First-principles data

Within r2SCAN+rVV10//rev-vdW-DF2, the reaction CH3CC* + O* → CH2CC* + OH* on Mo(110) (remark: the same calculation in rev-vdW-DF2 missed its lab check) is found to have an activation barrier from the separately adsorbed reactants of 1.78 eV.

the gas-phase dissociative ionization e⁻ + AlCl3(thf) → AlCl3⁺ + THF + 2 e⁻ (thf: tetrahydrofuran) was studied in B2GP-PLYP-D3(BJ)//ωB97X-D3(BJ) (remark: not checked against measurements), where its thermochemical threshold energy at 0 K equals 13.03 eV.

ZrCl<sub>4</sub> adsorbed on α-cristobalite SiO<sub>2</sub>(101) with 2.4 × 10¹⁴ OSiMe3 and 2.4 × 10¹⁴ OH per cm² (non-dissociative adsorption, θ = 0.61 nm⁻²) was studied in ωB97M-V//r2SCAN+rVV10 (remark: not checked against measurements; distant slab atoms move, so it may depend on the cell's size; one of several forms of this termination), where its adsorption energy (negative if bound) equals -1.15 eV.

Within transition-state theory on RPBE//r2SCAN+rVV10, the reaction SiHCl3(g) → SiHCl2* + Cl* (dissociative adsorption) at the two atoms of one dimer (bare Si and bare Si) on Si(001)-(2×1):H with one As atom in the nearest like top-layer position not directly bonded to the reaction site, which is itself not part of the H coverage (As left uncapped by H, simulation cell 2.36 nm² in area) (remark: r2SCAN+rVV10 missed its lab check on barriers) is found to have a log10 of the rate of crossing the barrier in s⁻¹ (from the gas at 1 Torr, per free site, 400 °C) of -2.6, a log10 of the rate of crossing the barrier in s⁻¹ (from the gas at 1 Torr, per free site, 600 °C) of -1.6, a log10 of the rate of crossing the barrier in s⁻¹ (from the gas at 1 Torr, per free site, 800 °C) of -1.0 and a log10 of the rate of crossing the barrier in s⁻¹ (from the gas at 1 Torr, per free site, 1000 °C) of -0.6.

Within DFT (r2SCAN), the point defect Y<sub>Zr</sub> in HfZrO<sub>4</sub> (HZO) [Pc, no. 7] (polar orthorhombic phase, Hf and Zr in alternate (001) planes, charge -1, atom: Y with 7 O at 2.15 to 2.35 Å, part of the defect) is found to have a Bader charge of Y (ground state) of 2.24 e.

The reaction C3H8(g) → CH(CH3)2* + H* (dissociative adsorption) at two neighbouring top atoms (bare Si and bare Si) on otherwise H-covered (0001) surface of 4H-SiC (0.98 nm² slab cell) was studied in HSE06-D3(BJ)//r2SCAN+rVV10 (remark: not checked against measurements; its electronic state is in doubt), where its adsorption energy before reaction (negative if bound) equals -0.32 eV and its reaction energy (from the separated reactants to the product) equals -2.64 eV.

H at a vacancy trap on the Zr sublattice of ZrC (zirconium carbide) [Fm-3m, no. 225] (H with 5 Zr in its coordination shell, host C pushed out of the lattice sites) was studied in r2SCAN+rVV10 on rescaled r2SCAN geometries (remark: not checked against measurements; the lone vacancy reconstructs, with host C displaced off the lattice sites), where its binding energy of interstitial H to the vacancy (positive if they attract, without zero-point energy) equals 1.77 eV and its binding energy of interstitial H to the vacancy (positive if they attract, with zero-point energy from r2SCAN) equals 1.92 eV.

Within DFT (r2SCAN), molecular O<sub>2</sub> at an interstitial site in a-InGaZnO<sub>4</sub> generated with a cooling rate of 3 K/ps (charge -2, as a peroxide ion, with O bonded to Zn at 1.95 Å, Zn at 2.11 Å, and O bonded to Ga at 1.96 Å, Zn at 2.09 Å) (remark: a learned potential made the glass) is found to have a O-O bond length of 1.497 Å, a highest harmonic wavenumber of the defect's atoms, with the host held of 864 cm-1 and a mean Bader charge of that O of -0.71 e.

the gas-phase reaction [IrCl(PF3)2]2 → 2 IrCl(PF3)2 was studied in CCSD(T)//PBE0-D3(BJ) (remark: not checked against measurements), where its dissociation enthalpy at 298 K equals 211.0 kJ/mol.

the CH<sub>3</sub>CH<sub>2</sub>CHCH<sub>2</sub> adsorbate on Ir(211) was studied in r2SCAN+rVV10//rev-vdW-DF2 (remark: the same calculation in rev-vdW-DF2 missed its lab check on binding energies), where its harmonic free energy of adsorption at 10 Pa (200 °C) equals -1.14 eV, its harmonic free energy of adsorption at 10 Pa (300 °C) equals -0.87 eV and its harmonic free energy of adsorption at 10 Pa (400 °C) equals -0.60 eV.

a freestanding anatase-phase (I41/amd) TiO<sub>2</sub> nanosheet with (001) faces and 6 cation layers (2×2 cell, with 3 × (O replaced by 2 F) on each face per 57 Å² cell) was studied in one-shot HSE06 on r2SCAN+rVV10 orbitals and geometries (remark: not checked against measurements; the k-mesh can miss a band edge), where its ionisation energy (mean of both faces) equals 9.69 eV.

an extra La atom in organosilicate glass (SiCOH) with one methyl group to three Si (charge +1, Fermi level at mid-gap, mean over cells' lowest sites) was studied in DFT (r2SCAN) (remark: not checked against measurements; the glass is a bond-switching model), where its solution energy (against bulk La) equals -1.28 eV and its solution energy (against a free La atom) equals -5.21 eV.

Within r2SCAN-D4/SMD//B3LYP-D4 with no outer waters, the aqueous conversion of [In(H2O)6]³⁺ (octahedral, singlet) to [In(H2O)7]³⁺ (capped trigonal prismatic, singlet) (reaction balanced with liquid water) (remark: not checked against measurements) is found to have a standard Gibbs energy change at 25 °C of 11.4 kJ/mol.

Within DFT (r2SCAN), the point defect Zn<sub>Ga</sub> in wurtzite gallium nitride [P6<sub>3</sub>mc, no. 186] (most stable geometry for each charge state) (remark: not checked against measurements) is found to have a relaxation volume (charge 0) of 1.2 Å³, a slope of the formation energy with tensile biaxial strain in the (001) plane (charge 0) of 8 meV/%, a slope of the formation energy with tensile strain under uniaxial stress along [100] (charge 0, minimum over orientations) of -34 meV/% and a slope of the formation energy with tensile strain under uniaxial stress along [100] (charge 0, maximum over orientations) of 21 meV/%.

Within CCSD(T)//ωB97X-D3(BJ), the gas-phase dissociative ionization e⁻ + TiEtCl3 → TiCl3 + C2H5⁺ + 2 e⁻ (remark: not checked against measurements; some of this molecule's thresholds have a large triples correction) is found to have a thermochemical threshold energy at 0 K of 10.40 eV.

Within DFT (r2SCAN), the Al<sub>Hf</sub>–Al<sub>Hf</sub> center in monoclinic hafnium oxide [P2<sub>1</sub>/c, no. 14] (in the q = 0 charge state) is found to have a Bader charge of O (mean over 2 atoms 4.0 Å from the defect's centre) of -1.40 e and a Bader charge of Hf (mean over 2 atoms 5.0 Å from the defect's centre) of 2.64 e.

Within rev-vdW-DF2//r2SCAN+rVV10, initially bare Si0.5Ge0.5(100), with buckled dimers (p(2×2)), after adsorbing 4.9 HCl per nm² (lateral cell area of 1.23 nm²) (remark: a rebuilt layer, which a real surface needn't reach; one random arrangement of the alloy; r2SCAN+rVV10 missed its lab check on level shifts) is found to have a shift of the vacuum level from the unmodified surface (against the potential deep in the slab) of 0.39 eV.

Within DLPNO-CCSD(T)/CBS//B3LYP-D4 plus ωB97M-V/SMD solvation, the aqueous cleavage of the Si-N bond of Si(NH2)2F-NHSiH3 (a cluster model of silicon nitride) by water (3 further explicit waters, in pure water, an alternative to the lowest path found, associative path) (remark: this method missed its lab check; the vibrations don't confirm a saddle; ωB97M-V's Si-N barriers are far below those from measured etch rates) is found to have a Gibbs energy barrier at 25 °C (largest rise from the reactants or any minimum reached first) of 74.7 kJ/mol.

the gas-phase reaction SbCl2Br → SbCl2 + Br was studied in a collision-limit estimate on r2SCAN-D4//PBE0-D3(BJ) (remark: not checked against measurements), where its log10 of an upper bound on the high-pressure rate constant in s⁻¹ (200 °C) equals -14.2, its log10 of an upper bound on the high-pressure rate constant in s⁻¹ (300 °C) equals -8.8 and its log10 of an upper bound on the high-pressure rate constant in s⁻¹ (400 °C) equals -5.1.

Within rev-vdW-DF2, the reaction RuH(PF3)2* → RuH(PF3)* + PF3* on Ru(0001) is found to have a Ru-F distance in the transition state (breaking bond) of 2.60 Å, a magnitude of the transition state's imaginary frequency (rigid slab) of 201 cm-1, a net Bader charge on the adsorbate in the transition state of -0.32 e and a zero-point correction to the forward barrier of -0.01 eV.

the aqueous cleavage of the Ta-O bond of TaO(OH)2-OTaO(OH)2 (a cluster model of Ta2O5) by HF2⁻ (3 further explicit waters, etchant at 1 mol/L, a path on which the metal first binds the new group) was studied in ωB97M-V/C-PCM//B3LYP-D4 (remark: this method missed its lab check; the change with temperature is unreliable; rough, as its top isn't a saddle; the metal has fewer neighbors than in many solids, so may react far more easily than its film; the metal may hold too few waters; ωB97M-V's barriers on metals are below measured ones; forms with a further bridge, which can be much lower, were left out), where its log10 of the Eyring rate per bond in s⁻¹ (80 °C, 1 mol/L of etchant) equals -3.8.

Within DFT (r2SCAN), silicon atom in place of aluminum at the Σ5 [001](310) symmetric tilt grain boundary in L12 Al<sub>3</sub>Sc (one solute per 1.06 nm² of boundary area) (remark: not checked against measurements) is found to have a Rice-Wang change in the work of separation per solute atom (negative if embrittling) (solute left where the cleavage finds it) of -0.25 eV, a change in the work of separation per area (solute left where the cleavage finds it) of -0.04 J/m² and a free-surface segregation energy from a substitutional site in bulk Al3Sc (negative if bound) (solute left where the cleavage finds it) of -0.81 eV.

the clean (110) surface of InP following HCl adsorption to a coverage of 8.2 molecules/nm² (lateral cell area of 1.47 nm²) was studied in rev-vdW-DF2//r2SCAN+rVV10 (remark: a rebuilt layer, which a real surface needn't reach; r2SCAN+rVV10 missed its lab check on level shifts), where its shift of the vacuum level from the unmodified surface (against the potential deep in the slab) equals 0.82 eV.

the gas-phase reaction TaI3 → TaI2 + I was studied in a collision-limit estimate on CCSD(T)//PBE0-D3(BJ) with Lindemann falloff (remark: not checked against measurements; a ground state's spin is unsure), where its log10 of an upper bound on the rate constant in s⁻¹ (300 °C, in 100 Pa of N2) equals -15.3.

aqueous-phase scission of the tantalum–oxygen bond in TaO(OH)<sub>2</sub>-OTaO(OH)<sub>2</sub> (a molecular model for Ta<sub>2</sub>O<sub>5</sub>) by the OH⁻ ion (hydrolysis in 1 M etchant with 3 extra explicit solvent waters) was studied in r2SCAN-D4/SMD//B3LYP-D4 (remark: this method missed its lab check; the change with temperature is unreliable; the metal has fewer neighbors than in many solids, so may react far more easily than its film; the metal may hold too few waters; ωB97M-V's barriers on metals are below measured ones; forms with a further bridge, which can be much lower, were left out), where its log10 of the Eyring rate per bond in s⁻¹ (80 °C, 1 mol/L of etchant) equals 2.2.

Within r2SCAN + T-matrix, the point defect F<sub>i</sub> in zinc blende boron arsenide (in the q = +1 charge state) (remark: not checked against measurements; rough, as an atom is too loosely held to be harmonic; its structure depends on the supercell's size) is found to have a resonant phonon-scattering frequency of 0.57 THz.

Within PBE0-D4//rev-vdW-DF2, solid Bi(OtBu)3 (molecules packed in space group P63, Z(primitive) = 6) (remark: the same calculation in rev-vdW-DF2 missed its lab check on differences between like compounds; melting and decomposition are ignored; this method overstates metal-organics' vapor pressures, on average over tenfold) is found to have a log10 of the vapor pressure in Pa (25 °C) of -0.9, a log10 of the vapor pressure in Pa (75 °C) of 1.8, a log10 of the vapor pressure in Pa (125 °C) of 3.8, a log10 of the vapor pressure in Pa (175 °C) of 5.3 and a sublimation temperature at a vapor pressure of 1 Torr of 356 K.

Mg-doped polar orthorhombic HfO<sub>2</sub> (Pca2₁) with Mg on 6.25% of cation sites and charge-compensating vacancies on 3.12% of O sites (fully relaxed Hf<sub>30</sub>Mg<sub>2</sub>O<sub>62</sub> supercell, one special quasi-random structure) was studied in r2SCAN+rVV10, where its volume per cation site equals 33.07 Å³ and its mean polar displacement of the anions from their fluorite sites equals 0.249 Å.

B3 aluminum phosphide was studied in DFT (r2SCAN), where its distance from Al to P (the 4 nearest P) equals 2.37 Å and its stretching force constant between Al and P (the 4 nearest P) equals 6.3 eV/Å².

the gas-phase dissociative electron attachment e⁻ + ZnMeCl → ZnMe + Cl⁻ was studied in PBE0-D3(BJ)//ωB97X-D3(BJ) (remark: not checked against measurements), where its thermochemical threshold energy at 0 K equals 1.10 eV.

Within transition-state theory on rev-vdW-DF2//r2SCAN+rVV10, the reaction Hf(OtBu)4 → Hf(OtBu)3* + OtBu* (Hf(OtBu)4 = tetrakis(tert-butoxo)hafnium) at a full inhibitor layer of acetylacetone (enol) (bound by Hacac → C5H7O2* + ½ H2; 2.7 per nm²), less one molecule per cell, on clean Cu(111) (1.48 nm² supercell, gas pressure 10 Pa) (remark: not checked against measurements; a product has no bond to the surface, and might desorb; an unconfirmed saddle; includes a rearrangement of the surface; the inhibitors move aside, over an unknown barrier; with estimated vibrations) is found to have a log10 of the net rate per site in s⁻¹, ignoring competing reactions (150 °C) of -4.6, a log10 of the net rate per site in s⁻¹, ignoring competing reactions (250 °C) of -4.6 and a log10 of the net rate per site in s⁻¹, ignoring competing reactions (350 °C) of -4.5.

Within r2SCAN-D4//ωB97X-D3(BJ), the electron-induced heterolytic cleavage BH<sub>2</sub>(PH<sub>3</sub>) → BH(PH<sub>3</sub>)⁺ + H⁻ in the gas phase (remark: not checked against measurements) is found to have a thermochemical threshold energy at 0 K of 10.61 eV.